Mg3Y2Cu (R-3m), neutral Mg-on-Cu antisite, 24-atom cell
functional: HSE06 hybrid DFT
density of states within about 0.4 eV of the Fermi level: 0.686 states/eV per atom

VAu₆Cu (Pmmm, #47), substitutional Zn impurity at the Cu site (Zn_Cu), 1 out of 4
functional: HSE12
density of states within about 0.4 eV of the Fermi level: 0.283 states/eV per atom
net spin moment of the cell: 0.000 μB
largest spin moment on one atom: 2.636 μB